DFT results

Q: What does DD-PBE0 on HSE06 geometries give for Ga on Al's site next to La on Al's site in alpha-Al2O3 in R-3c (charge +1, spin 1/2, about C1 symmetry, nucleus: Al with 6 O at 1.83 to 1.95 Å, 1.92 Å from the atom with the most spin) (remark: the isotropic part lacks core polarization)?
A: The ²⁷Al isotropic hyperfine coupling constant is -13.5 MHz and the b(²⁷Al) = (A_∥ − A_iso)/2 is 2.17 MHz.

Q: What does DD-PBE0 on HSE06 geometries give for a pair made of interstitial N and interstitial N in w-aluminium nitride (charge -1, spin 1/2, about C1 symmetry, nucleus: Al with 4 N at 1.82 to 1.90 Å, 4.18 Å from the atom with the most spin) (remark: the isotropic part lacks core polarization)?
A: The ²⁷Al isotropic hyperfine coupling constant is 6.91 MHz and the b(²⁷Al) = (A_∥ − A_iso)/2 is 1.65 MHz.